With r²SCAN, we obtain for a Zn atom (bonded to 5 O; to 4 O without the defect; 3.81 Å from the defect) at interstitial H (charge -1; as H on metal; nearest metals Ga at 1.6 Å, Ga at 2.2 Å, In at 2.2 Å, Ga at 2.8 Å and Zn at 3.0 Å) in amorphous InGaZnO4 (cooled at 270 K/ps) (remark: such values missed their lab check; a learned potential made the glass; usually not the lowest form at this charge) a quadrupole coupling C_Q of ⁶⁷Zn of 24.2 MHz and a field-gradient asymmetry η of 0.47.
With r²SCAN, we obtain for a Zn atom (bonded to 4 O; 3.99 Å from the defect) at an O vacancy holding one H (charge -1; as H on metal; the missing O was bonded to 1 In, 2 Ga and 1 Zn; nearest metals Ga at 1.7 Å, Ga at 1.7 Å, Zn at 1.9 Å, In at 2.6 Å and Ga at 3.2 Å) in amorphous mixed oxide of indium, gallium and zinc in the atomic proportions 1:3:6 (remark: such values missed their lab check; a learned potential made the glass; metals trap two of the electrons, and in HSE06 such forms are almost never as stable as charge +1) a quadrupole coupling C_Q of ⁶⁷Zn of -20.7 MHz and a field-gradient asymmetry η of 0.84.
With r2SCAN with semicore states, we obtain for a Zn atom (bonded to 4 O at 1.94 to 2.24 Å) in amorphous mixed oxide of indium, gallium and zinc in the atomic proportions 5:1:3 (sample 4, generated by quenching, no defect introduced) (remark: such values missed their lab check; a learned potential made the glass) a quadrupole coupling C_Q of ⁶⁷Zn of 26.1 MHz.
Calculations on a Zn atom (bonded to 4 O; 3.79 Å from the defect) at an O vacancy (charge 0; the missing O was bonded to 2 In and 1 Ga; nearest metals In at 1.7 Å, In at 1.8 Å, Ga at 2.2 Å, In at 3.6 Å and Zn at 3.8 Å) in amorphous mixed oxide of indium, gallium and zinc in the atomic proportions 10:1:1 with r²SCAN (remark: such values missed their lab check; a learned potential made the glass; it may ionize in a larger cell) yield a quadrupole coupling C_Q of ⁶⁷Zn of 30.4 MHz and a field-gradient asymmetry η of 0.28.
With LAK on r2SCAN geometries, we obtain for a Zn atom (bonded to 4 O; 3.97 Å from the defect) at interstitial H (charge +1; as a hydroxyl; nearest metals Zn at 2.2 Å, Zn at 2.3 Å, In at 2.7 Å, In at 2.8 Å and Zn at 2.9 Å) in amorphous In-Zn-O with In:Zn = 1:3 (remark: such values missed their lab check; a learned potential made the glass) a quadrupole coupling C_Q of ⁶⁷Zn of -14.4 MHz.
Calculations on a Zn atom (bonded to 4 O; 2.80 Å from the defect) at an O vacancy holding two H (charge +2; as one H on metal and a hydroxyl; the missing O was bonded to 1 In, 1 Ga and 2 Zn; nearest metals In at 2.0 Å, Zn at 2.2 Å, Zn at 2.4 Å, Ga at 2.6 Å and Zn at 3.5 Å) in amorphous mixed oxide of indium, gallium and zinc in the atomic proportions 1:1:2 with LAK on r2SCAN geometries (remark: such values missed their lab check; a learned potential made the glass; includes a lasting rearrangement of the glass) yield a quadrupole coupling C_Q of ⁶⁷Zn of 10.1 MHz.
Calculations on a Zn atom (bonded to 4 O; 3.30 Å from the defect) at an O vacancy holding one H (charge -1; as H on metal; the missing O was bonded to 2 Ga and 1 Zn; nearest metals Ga at 1.7 Å, Zn at 1.8 Å, Ga at 2.5 Å, Zn at 3.1 Å and Zn at 3.3 Å) in amorphous Ga-Zn-O with Ga:Zn = 1:5 with HSE06 on r2SCAN geometries (remark: such values missed their lab check; a learned potential made the glass; metals trap two of the electrons, and in HSE06 such forms are almost never as stable as charge +1) yield a quadrupole coupling C_Q of ⁶⁷Zn of -10.1 MHz.
With HSE06 on r2SCAN geometries, we obtain for a Zn atom (bonded to 5 O; to 4 O without the defect; 2.53 Å from the defect) at interstitial H (charge -1; as a hydroxyl; nearest metals Zn at 2.5 Å, Zn at 2.5 Å, Zn at 2.6 Å, Zn at 2.6 Å and In at 2.7 Å) in amorphous In-Zn oxide (In:Zn = 1:2) (remark: such values missed their lab check; a learned potential made the glass; it may ionize in a larger cell; metals trap two of the electrons, and in HSE06 such forms are almost never as stable as charge +1) a quadrupole coupling C_Q of ⁶⁷Zn of -12.8 MHz.
With r²SCAN, we obtain for a Zn atom (bonded to 4 O at 1.88 to 2.03 Å) in amorphous In-Ga-Zn oxide (In:Ga:Zn = 4:2:3) (defect-free, quenched sample 2) (remark: such values missed their lab check; a learned potential made the glass) a quadrupole coupling C_Q of ⁶⁷Zn of 20.8 MHz and a field-gradient asymmetry η of 0.54.
With HSE06 on r2SCAN geometries, we obtain for a Zn atom (neighbours O at 1.90, 1.96, 2.02 and 2.08 Å; nearest metal Ga at 2.93 Å; 3.48 Å from the defect) at interstitial H (charge +1; as a hydroxyl; nearest metals Zn at 2.3 Å, In at 2.6 Å, Ga at 2.7 Å, In at 2.7 Å and In at 2.9 Å) in amorphous mixed oxide of indium, gallium and zinc in the atomic proportions 4:1:1 (remark: such values missed their lab check; a learned potential made the glass; includes a lasting rearrangement of the glass) a quadrupole coupling C_Q of ⁶⁷Zn of -25.0 MHz and a field-gradient asymmetry η of 0.16.
Calculations on a Zn atom (bonded to 4 O; 3.68 Å from the defect) at an O vacancy holding two H (charge 0; as two H on metals; the missing O was bonded to 1 In and 3 Zn; nearest metals Zn at 1.9 Å, Zn at 2.1 Å, Zn at 2.3 Å, In at 2.6 Å and Zn at 3.1 Å) in amorphous In-Ga-Zn oxide (In:Ga:Zn = 1:1:4) with HSE06 on r2SCAN geometries (remark: such values missed their lab check; a learned potential made the glass; the sign means little, as η is near 1) yield a quadrupole coupling C_Q of ⁶⁷Zn of -19.7 MHz.
With r²SCAN, we obtain for a Zn atom (bonded to 4 O at 1.92 to 2.10 Å) in amorphous Ga-Zn oxide (Ga:Zn = 2:1) (defect-free, quenched sample 1) (remark: such values missed their lab check; a learned potential made the glass) a quadrupole coupling C_Q of ⁶⁷Zn of -25.2 MHz and a field-gradient asymmetry η of 0.86.